| compound | space group | theory | calculated energy band gap [eV] |
|---|---|---|---|
| Ag2CdGeTe4 | I-4 | HSEsol | 0.71 |